Calculated properties

Calculations on a shorted capacitor of wurtzite Al0.75Y0.25N (0001) between Si-ended NiSi2(111) electrodes (8 cation planes thick, ordered alloy with zigzag chains of the rarer cation, fluorite-type NiSi2 strained to fit the film, abrupt single-domain model) with PBEsol with a finer k-mesh on r2SCAN+rVV10 geometries (remark: the same calculation in r2SCAN+rVV10 missed its lab check; includes any change in the interface's bonding) yield a change in electron Schottky barrier height on polarization reversal (P away from minus toward the electrode) of 0.30 eV. Calculations on an orthorhombic (Pca2_1) Hf0.5Zr0.5O2(001) ferroelectric capacitor with Mo(110) electrodes at zero bias (8 cation planes thick, ordered alloy, bcc Mo strained to fit the film, abrupt single-domain model, polarization counted from cubic fluorite, with 1/2 H added for each outermost cation at its top interface, at the bottom electrode) with PBEsol with a finer k-mesh on r2SCAN+rVV10 geometries (remark: the same calculation in r2SCAN+rVV10 missed its lab check; includes any change in the interface's bonding) yield a change in electron Schottky barrier height on polarization reversal (P away from minus toward the electrode) of 0.28 eV. Calculations on the short-circuited MoN(0001)/Pca2_1-ZrO2(001)/MoN(0001) heterostructure with each electrode terminated by its N plane (8-cation-layer monodomain film, abrupt interfaces, NiAs-type MoN electrodes strained to match, cubic fluorite as the polarization reference) with PBEsol with a finer k-mesh on r2SCAN+rVV10 geometries (remark: the same calculation in r2SCAN+rVV10 missed its lab check; the electrode is strained by up to 7.6%; an electrode reconstructed; includes any change in the interface's bonding) yield a change in electron Schottky barrier height on polarization reversal (P away from minus toward the electrode) of -1.34 eV. Calculations on a wurtzite Al0.67Sc0.33N(0001) capacitor with B-terminated ZrB2(0001) electrodes under short-circuit boundary conditions (monodomain layer 8 cation planes thick, lower-fraction cation ordered into zigzag chains, abrupt junctions, ZrB2 (AlB2 prototype) strained to be commensurate with the layer) with LDA on r2SCAN+rVV10 geometries (remark: the same calculation in r2SCAN+rVV10 missed its lab check; includes any change in the interface's bonding) yield a change in electron Schottky barrier height on polarization reversal (P away from minus toward the electrode) of -0.99 eV. Calculations on a short-circuited NiAl(001)/AlN(0001)/NiAl(001) capacitor with a wurtzite film and Ni-terminated electrodes (film thickness 8 cation planes, CsCl-structured NiAl strained in-plane to match the film, atomically sharp interfaces, single-domain state) with RPBE on r2SCAN+rVV10 geometries (remark: the same calculation in r2SCAN+rVV10 missed its lab check; the electrode is strained by up to 6.0%; includes any change in the interface's bonding) yield a change in electron Schottky barrier height on polarization reversal (P away from minus toward the electrode) of 0.56 eV. Calculations on ferroelectric t-PbTiO3(001) (P4mm) between (001)-oriented aluminum plates with no voltage across them (17 cation planes thick, ending in TiO2, fcc Al strained to fit the film, abrupt single-domain model) with RPBE on r2SCAN+rVV10 geometries (remark: the same calculation in r2SCAN+rVV10 missed its lab check; sensitive to the k-mesh; carriers spilled into the film in r2SCAN+rVV10, so barriers and fields reflect a pinned band edge, not the interface; includes any change in the interface's bonding) yield a change in electron Schottky barrier height on polarization reversal (P away from minus toward the electrode) of 0.17 eV. Calculations on a short-circuited NbN(110)/wurtzite AlN(0001)/NbN(110) capacitor (8 cation layers, mismatch taken up by straining the rock-salt NbN, abrupt interfaces, no domain walls) with r2SCAN+rVV10 (remark: this method missed its lab check; includes any change in the interface's bonding) yield a change in electron Schottky barrier height on polarization reversal (P away from minus toward the electrode) of 0.74 eV, an n-type SBH difference between polarization states (away from minus toward the electrode, scaled to large film thickness) of 0.77 eV and an effective electrode screening length (λ_eff) of 0.025 Å. Calculations on a short-circuited Nb(110)/wurtzite AlN(0001)/Nb(110) capacitor (single-domain film of 8 cation layers, sharp interfaces, bcc Nb electrodes strained to the film lattice) with LDA on r2SCAN+rVV10 geometries (remark: the same calculation in r2SCAN+rVV10 missed its lab check; includes any change in the interface's bonding) yield a change in electron Schottky barrier height on polarization reversal (P away from minus toward the electrode) of -0.44 eV. Calculations on a short-circuited Al(111)/wurtzite Al0.67Sc0.33N(0001)/Al(111) capacitor (8 cation planes thick, ordered alloy with zigzag chains of the rarer cation, fcc Al strained to fit the film, abrupt single-domain model, with 1/3 N removed and 1/3 O added for each outermost cation at its top interface, at the bottom electrode) with PBEsol with a finer k-mesh on r2SCAN+rVV10 geometries (remark: the same calculation in r2SCAN+rVV10 missed its lab check; an electrode reconstructed; a band edge may be pinned at the Fermi level; includes any change in the interface's bonding) yield a change in electron Schottky barrier height on polarization reversal (P away from minus toward the electrode) of -0.18 eV. With PBEsol with a finer k-mesh on r2SCAN+rVV10 geometries, we obtain for an orthorhombic (Pca2_1) Hf0.5Zr0.5O2(001) ferroelectric capacitor with W(110) electrodes at zero bias (8 cation planes thick, ordered alloy, bcc W strained to fit the film, abrupt single-domain model, polarization counted from cubic fluorite, with Ti in place of all the outermost cations at its top interface, at the top electrode) (remark: the same calculation in r2SCAN+rVV10 missed its lab check; includes any change in the interface's bonding) a change in electron Schottky barrier height on polarization reversal (P away from minus toward the electrode) of -0.14 eV. With spin-polarized r2SCAN+rVV10 on geometries relaxed without spin, we obtain for a short-circuited IrO2(101)/GaN(0001)/IrO2(101) capacitor with a wurtzite film and O-terminated electrodes (single-domain slab with 8 cation planes, rutile-structured IrO2 strained to match it) (remark: the same calculation in r2SCAN+rVV10 missed its lab check; the electrode is strained by up to 5.6%; an interface reacted; includes any change in the interface's bonding) a change in electron Schottky barrier height on polarization reversal (P away from minus toward the electrode) of -0.62 eV. With spin-polarized r2SCAN+rVV10 on geometries relaxed without spin, we obtain for a short-circuited IrO2(101)/AlN(0001)/IrO2(101) capacitor with a wurtzite film and O-terminated electrodes (single-domain slab with 8 cation planes, rutile-structured IrO2 strained to match it) (remark: the same calculation in r2SCAN+rVV10 missed its lab check; an electrode reconstructed; an interface reacted; includes any change in the interface's bonding) a change in electron Schottky barrier height on polarization reversal (P away from minus toward the electrode) of 0.42 eV. With r2SCAN+rVV10, we obtain for an orthorhombic (Pca2_1) ZrO2(001) ferroelectric capacitor with Ru(0001) electrodes at zero bias (single-domain film of 8 cation planes, atomically sharp contacts to hcp ruthenium strained to match it, polarization with respect to the cubic fluorite phase) (remark: this method missed its lab check; the electrode is strained by up to 5.5%; includes any change in the interface's bonding) a change in electron Schottky barrier height on polarization reversal (P away from minus toward the electrode) of -0.19 eV, an n-type SBH difference between polarization states (away from minus toward the electrode, scaled to large film thickness) of -0.18 eV and an effective electrode screening length (λ_eff) of -0.014 Å. Calculations on a shorted capacitor of tetragonal (P4mm) BaTiO3 (001) between SrO-ended SrRuO3(001) electrodes (17 cation planes thick, ending in TiO2, at -2.2% biaxial strain, cubic perovskite SrRuO3 strained to fit the film, abrupt single-domain model) with TASK on r2SCAN+rVV10 geometries (remark: the same calculation in r2SCAN+rVV10 missed its lab check; sensitive to spin; a band edge is near the Fermi level in r2SCAN+rVV10, so carriers may spill into the film; includes any change in the interface's bonding) yield a change in electron Schottky barrier height on polarization reversal (P away from minus toward the electrode) of 1.41 eV. Calculations on a short-circuited capacitor of tetragonal P4mm PbTiO3(001) with VN(001) electrodes (17 cation planes thick, ending in TiO2, rock-salt VN strained to fit the film, abrupt single-domain model) with LDA on r2SCAN+rVV10 geometries (remark: the same calculation in r2SCAN+rVV10 missed its lab check; the electrode is strained by up to 5.3%; sensitive to the k-mesh; carriers spilled into the film in r2SCAN+rVV10, so barriers and fields reflect a pinned band edge, not the interface; includes any change in the interface's bonding) yield a change in electron Schottky barrier height on polarization reversal (P away from minus toward the electrode) of 0.50 eV. Calculations on a shorted capacitor of tetragonal (P4mm) KNbO3 (001) between Ir(001) electrodes (17 cation planes thick, ending in KO, fcc Ir strained to fit the film, abrupt single-domain model) with LDA on r2SCAN+rVV10 geometries (remark: the same calculation in r2SCAN+rVV10 missed its lab check; carriers spilled into the film in r2SCAN+rVV10, so barriers and fields reflect a pinned band edge, not the interface; includes any change in the interface's bonding) yield a change in electron Schottky barrier height on polarization reversal (P away from minus toward the electrode) of 0.46 eV. Calculations on a short-circuited VN(111)/Al0.67Sc0.33N(0001)/VN(111) capacitor with a wurtzite film and N-terminated electrodes (8 cation layers thick, ordered alloy with minority cations in zigzag chains, rock-salt VN strained to match the film, abrupt interfaces, single domain) with LDA on r2SCAN+rVV10 geometries (remark: the same calculation in r2SCAN+rVV10 missed its lab check; an electrode reconstructed; sensitive to spin; includes any change in the interface's bonding) yield a change in electron Schottky barrier height on polarization reversal (P away from minus toward the electrode) of 0.04 eV. With spin-polarized r2SCAN+rVV10 on geometries relaxed without spin, we obtain for a short-circuited Pt(111)/wurtzite Al0.67Sc0.33N(0001)/Pt(111) capacitor (16 cation layers, ordered zigzag chains of the minority cation, mismatch taken up by straining the fcc Pt, abrupt interfaces, no domain walls) (remark: the same calculation in r2SCAN+rVV10 missed its lab check; includes any change in the interface's bonding) a change in electron Schottky barrier height on polarization reversal (P away from minus toward the electrode) of -0.33 eV. With TASK on r2SCAN+rVV10 geometries, we obtain for a shorted SrRuO3(001)/PbTiO3(001)/SrRuO3(001) MFM stack (tetragonal P4mm ferroelectric, RuO2 electrode termination) (17 cation planes thick, ending in PbO, cubic perovskite SrRuO3 strained to fit the film, abrupt single-domain model, with Ba in place of all the outermost cations at its top interface, at the top electrode) (remark: the same calculation in r2SCAN+rVV10 missed its lab check; carriers spilled into the film in r2SCAN+rVV10, so barriers and fields reflect a pinned band edge, not the interface; sensitive to spin; a band edge is near the Fermi level in r2SCAN+rVV10, so carriers may spill into the film; includes any change in the interface's bonding) a change in electron Schottky barrier height on polarization reversal (P away from minus toward the electrode) of 2.12 eV. With TASK on r2SCAN+rVV10 geometries, we obtain for the short-circuited TiN(111)/Pca2_1-Hf0.5Zr0.5O2(001)/TiN(111) heterostructure with each electrode terminated by its Ti plane (film thickness 6 cation planes, ordered cation arrangement, misfit strain taken up by rock-salt TiN, sharp interfaces, no domain walls, P measured from cubic fluorite) (remark: the same calculation in r2SCAN+rVV10 missed its lab check; the film is so thin that its interfaces distort its middle; includes any change in the interface's bonding) a change in electron Schottky barrier height on polarization reversal (P away from minus toward the electrode) of 0.42 eV. With PBEsol with a finer k-mesh on r2SCAN+rVV10 geometries, we obtain for a shorted capacitor of polar (Pca21) Hf0.5Zr0.5O2 (001) between Si-ended CoSi2(001) electrodes (6 cation planes thick, ordered alloy, fluorite-type CoSi2 strained to fit the film, abrupt single-domain model, polarization counted from cubic fluorite) (remark: the same calculation in r2SCAN+rVV10 missed its lab check; the electrode is strained by up to 5.1%; the film is so thin that its interfaces distort its middle; includes any change in the interface's bonding) a change in electron Schottky barrier height on polarization reversal (P away from minus toward the electrode) of 0.05 eV. With PBEsol with a finer k-mesh on r2SCAN+rVV10 geometries, we obtain for the short-circuited NbN(111)/Pca2_1-Hf0.5Zr0.5O2(001)/NbN(111) heterostructure with each electrode terminated by its Nb plane (film thickness 8 cation planes, ordered cation arrangement, misfit strain taken up by rock-salt NbN, sharp interfaces, no domain walls, P measured from cubic fluorite) (remark: the same calculation in r2SCAN+rVV10 missed its lab check; an electrode reconstructed; a band edge may be pinned at the Fermi level; includes any change in the interface's bonding) a change in electron Schottky barrier height on polarization reversal (P away from minus toward the electrode) of 0.49 eV. With PBEsol with a finer k-mesh on r2SCAN+rVV10 geometries, we obtain for an orthorhombic (Pca2_1) Hf0.5Zr0.5O2(111) ferroelectric capacitor with Ru(0001) electrodes at zero bias (film thickness 6 cation planes, ordered cation arrangement, misfit strain taken up by hcp Ru, sharp interfaces, no domain walls, P measured from cubic fluorite) (remark: the same calculation in r2SCAN+rVV10 missed its lab check; includes any change in the interface's bonding) a change in electron Schottky barrier height on polarization reversal (P away from minus toward the electrode) of -0.18 eV. Calculations on a short-circuited Mo(110)/wurtzite Al0.67Sc0.33N(0001)/Mo(110) capacitor (thickness 8 cation layers, zigzag-chain ordering of the minority cation, bcc-Mo strained to the film's in-plane lattice, single domain, abrupt interfaces) with PBEsol on r2SCAN+rVV10 geometries (remark: the same calculation in r2SCAN+rVV10 missed its lab check; includes any change in the interface's bonding) yield a change in electron Schottky barrier height on polarization reversal (P away from minus toward the electrode) of -0.34 eV.